Computed values

Task: estimate the r²SCAN+rVV10 result for Fr2O3Os (P63/mmc).
Answer: volume per atom 28.5 Å^3/atom